DFT results

AlAg₃Co₄ in Cm, no spin by r²SCAN → density of states within about 0.2 eV of the Fermi level 1.243 states/eV per atom, energy relative to the ferromagnetic start 493.8 meV per Co atom
PuRu in Pm-3m, +1.6% uniaxial strain along [110] by DFT-LDA (remark: doubtful) → density of states within about 0.2 eV of the Fermi level 2.555 states/eV per atom, mean Fermi velocity 1.612 10⁵ m/s, spin polarisation near the Fermi level 80.41 %, largest spin moment on one atom 4.412 μB
selenium in Pm3̄m by HSE03 → density of states within about 0.2 eV of the Fermi level 0.463 states/eV per atom, mean Fermi velocity 16.99 10⁵ m/s
CuPd₂Zr in I4/mmm by DFT-LDA → density of states within about 0.2 eV of the Fermi level 0.394 states/eV per atom, mean Fermi velocity 5.142 10⁵ m/s
Pt₃CaSi₂ in P6/mmm by HSE → density of states within about 0.2 eV of the Fermi level 0.355 states/eV per atom
cadmium tin arsenide in Cm, on the lattice of HgSnAs2 by r²SCAN → density of states within about 0.2 eV of the Fermi level 0.140 states/eV per atom
Co₃Fe in Pm3̄m, on the lattice of TiCo3 by GGA-PBEsol (remark: doubtful) → density of states within about 0.2 eV of the Fermi level 1.046 states/eV per atom, spin polarisation near the Fermi level -70.09 %, largest spin moment on one atom 2.643 μB
MnTeS2 in R-3m by PBEsol+SOC → density of states within about 0.2 eV of the Fermi level 0.689 states/eV per atom, largest spin moment on one atom 2.070 μB, largest orbital moment on one atom, in size 0.012 μB
MoNb₂Te₆ in C2/m by SCAN (remark: doubtful) → density of states within about 0.2 eV of the Fermi level 0.297 states/eV per atom
PbMoSe3Te in Pm by SOGGA → density of states within about 0.2 eV of the Fermi level 0.658 states/eV per atom
Hf4C2GeZn in P-6m2 by HSE → density of states within about 0.2 eV of the Fermi level 0.297 states/eV per atom
SnCd₂S₂Te in I4/mmm by GGA-PBEsol → density of states within about 0.2 eV of the Fermi level 0.154 states/eV per atom
GaCu₂YCa in Imm2 by DFT-LDA → density of states within about 0.2 eV of the Fermi level 0.510 states/eV per atom
ZnMn₃La₂Si₄ in P4̄m2, spins ferromagnetic by GGA-PBEsol → density of states within about 0.2 eV of the Fermi level 0.681 states/eV per atom, spin polarisation near the Fermi level -24.90 %, largest spin moment on one atom 2.771 μB
TiW₂S₆ in P6̄m2 by MGGAC → density of states within about 0.2 eV of the Fermi level 0.173 states/eV per atom
ZnCuAs in P6₃mc by r²SCAN → density of states within about 0.2 eV of the Fermi level 0.049 states/eV per atom
Hf₅Sb₄ in I4/m, on the lattice of Hf5Bi4 by HSE → density of states within about 0.2 eV of the Fermi level 0.711 states/eV per atom
Ti3Si in Fm-3m by AM05+SOC → density of states within about 0.2 eV of the Fermi level 1.175 states/eV per atom, largest spin moment on one atom 0.713 μB, largest orbital moment on one atom, in size 0.012 μB
TiPd3Au2 in Cmmm by HISS → density of states within about 0.2 eV of the Fermi level 0.330 states/eV per atom
Zr₃HfN₄ in C2/m, +0.75% uniaxial strain along [100] by r²SCAN → density of states within about 0.2 eV of the Fermi level 0.307 states/eV per atom, energy relative to the unstrained cell 0.687 meV/atom, uniaxial stress, positive in tension 2.583 GPa
Sn₄C₂TeSe in P6̄m2, at 3 GPa by PBEsol+D3(BJ) → density of states within about 0.2 eV of the Fermi level 0.382 states/eV per atom
NiRhCo₆ in Pmm2 by GGA-PBEsol → density of states within about 0.2 eV of the Fermi level 0.999 states/eV per atom, spin polarisation near the Fermi level -44.49 %, largest spin moment on one atom 1.692 μB
NiPd₂PtGe₄ in Pm, +3% uniaxial strain along [001] by WC → density of states within about 0.2 eV of the Fermi level 0.331 states/eV per atom, energy relative to the unstrained cell 4.864 meV/atom, uniaxial stress, positive in tension 3.099 GPa
In4GaP4Bi in R3m by SOGGA11 → density of states within about 0.2 eV of the Fermi level 0.177 states/eV per atom
Hg₂SnMg₂Te₅ in R3m by r²SCAN → density of states within about 0.2 eV of the Fermi level 0.170 states/eV per atom
Mn2IrCo2PdGa2 in P-4m2, at 2 GPa by TASK → density of states within about 0.2 eV of the Fermi level 0.406 states/eV per atom, spin polarisation near the Fermi level -20.74 %, largest spin moment on one atom 3.795 μB
Nb₄TiN₅ in C2/m, at 12 GPa by r²SCAN → density of states within about 0.2 eV of the Fermi level 0.396 states/eV per atom
Mo₃Zr in Fm3̄m, on the lattice of TiMo3 by SCAN → density of states within about 0.2 eV of the Fermi level 0.712 states/eV per atom, mean Fermi velocity 6.854 10⁵ m/s
IrSi₂ in Fm3̄m, on the lattice of CoSi2 by DFT-LDA → density of states within about 0.2 eV of the Fermi level 0.245 states/eV per atom, mean Fermi velocity 10.64 10⁵ m/s
SrLa2Cu3Ag3 in P-62m by TPSS → density of states within about 0.2 eV of the Fermi level 0.675 states/eV per atom
Mg₂Pd₆B in Fm3̄m by DFT-LDA → density of states within about 0.2 eV of the Fermi level 0.322 states/eV per atom
PdPtGeSi in Pm, -1% uniaxial strain along [001] by AM05 → density of states within about 0.2 eV of the Fermi level 0.253 states/eV per atom